DFT results

Calculations on monoclinic PtCd3Ag (Cm, monoclinic) with DFT (PBEsol) yield a density of states within about 0.4 eV of the Fermi level of 0.280 states/eV per atom and an energy of mixing from PtAg4 and PtCd4 in the I4/m structure of -53.15 meV/atom. With HSE06 hybrid DFT, we obtain for P at the S position (4-fold site) in covellite copper monosulfide (P63/mmc, hexagonal) (16.7% P) a density of states within about 0.4 eV of the Fermi level of 0.240 states/eV per atom. With r2SCAN meta-GGA, we obtain for Cl at the O position in rhombohedral Cs3MoO3F3 (R3, rhombohedral) (1 in 9) a net spin moment of the cell of 1 μB. With r2SCAN meta-GGA, we obtain for Nb at the vanadium position in cubic VMnCoSi (F-43m, cubic) (1 in 8) (remark: doubtful) a substitution energy of 0.71 eV. With HISS, we obtain for a (010) film of AlCu (about 8 Å thick (on the ordered crystal's own axes), with In for the outermost Al) a density of states within about 0.2 eV of the Fermi level of 0.307 states/eV per atom. With PET-OMat-S (machine-learned potential), we obtain for monoclinic Nb4WAl (C2/m, monoclinic) a shear modulus (Hill average) of 48.90 GPa, a Young's modulus (Hill average) of 133.6 GPa, a highest zone-centre vibration of the computed cell of 293.3 cm⁻¹, a Poisson's ratio (Hill average) of 0.366, a longitudinal speed of sound in a polycrystal of 5.033 km/s and a transverse speed of sound in a polycrystal of 2.315 km/s. With r2SCAN meta-GGA, we obtain for Mg substituting for Sc in YScAl2N4 (P2/m) (1 in 4) a substitution energy of 3.08 eV. Calculations on the tetragonal yttrium fluoroselenide (101) surface (P4/nmm, tetragonal) (10.1 Å film) with HSEsol yield a calculated band gap of 2.55 eV.